Simulation summary

ordered In₀.₇₅Al₀.₂₅As (P3m1) was studied in HSE06, where its calculated Eg^dir equals 0.818 eV.
Within HSE06, lead metaniobate (PbNb₂O₆) (C2/m) ((001) in-plane biaxial strain of -3%) is found to have a calculated Eg^dir of 4.348 eV, a strain-induced change in total energy of 16.93 meV per atom and an avg. in-plane stress (+ = tension) of -6.062 GPa.
Within HSE06, Rb₂LiInF₆ (Fm-3m) is found to have a calculated Eg^dir of 7.791 eV.
zircon-type hafnium silicate ((110) in-plane biaxial strain of +2%) was studied in HSE06, where its calculated Eg^dir equals 7.484 eV, its strain-induced change in total energy equals 9.265 meV per atom and its avg. in-plane stress (+ = tension) equals 6.792 GPa.
MgZn5O6 (P-3m1) (at 6 GPa) was studied in HSEsol, where its calculated Eg^dir equals 3.291 eV.
LiNbO3-type ZnSnO3 (R3c) (+0.75% uniaxial strain along [0001]) was studied in HSE06, where its calculated Eg^dir equals 3.096 eV. In experiments on unstrained ZnSnO3 (R3c), the band gap is 3.4 eV.
Within HSE06, CdZn3S3Te (P3m1) (+1.5% uniaxial strain along [1-100], other dimensions held) is found to have a calculated Eg^dir of 1.096 eV, a strain-induced change in total energy of 1.547 meV per atom and a σ (uniaxial, tension positive) of 1.391 GPa.
ordered Sn₀.₄Ge₀.₆S₀.₄Se₀.₆ (R3m) was studied in B1WC, where its calculated Eg^dir equals 0.730 eV.
Within HISS, Hg₂GeO₄ (Fddd) is found to have a calculated Eg^dir of 3.380 eV.
AlBN₂ (P-4m2) (pressure: 2.5 GPa) was studied in HSE06, where its calculated Eg^dir equals 4.415 eV.
ZnSiP2 (Pna21) was studied in HSE06, where its calculated Eg^dir equals 2.242 eV. When ZnSiP2 (chalcopyrite, I-42d) is measured, the smallest direct gap is 2.96 eV (298 K, at Gamma).
Tl2SCl4IBr (I4mm) was studied in HSE06, where its calculated Eg^dir equals 2.528 eV.